When In5N3PAs (R3m) is calculated with PET-MAD-S 1.6 (machine-learned potential), the heat of formation is -0.03 eV atom⁻¹.

When Cu2In2SSe3 (P1) is calculated with DFT (r2SCAN), the heat of formation is -0.58 eV atom⁻¹.

When VGeO4 (Pmmn) is calculated with DFT (PBEsol), the heat of formation is -2.05 eV atom⁻¹.

When Ir4Rh2NiAl7 (C2/m) is calculated with r2SCAN+rVV10 (remark: doubtful: it includes the strain energy of another functional's geometry), the heat of formation is -0.99 eV atom⁻¹.

When GeSnSTe (P2/m) is calculated with PET-OMAD-S (machine-learned potential), the heat of formation is -0.23 eV atom⁻¹.

When Mn2Pt3Au3 (Pmmm) is calculated with DFT (r2SCAN), the heat of formation is -0.39 eV atom⁻¹.

When AgCu2PO4 (I-42m) is calculated with MACE-MPA-0 (machine-learned potential), the heat of formation is -1.20 eV atom⁻¹.

When YScAlIn3Te6 (C2) (C2 order with 47% unlike pairs) is calculated with BEEF-vdW (remark: doubtful: it includes the strain energy of another functional's geometry), the heat of formation is -0.68 eV atom⁻¹.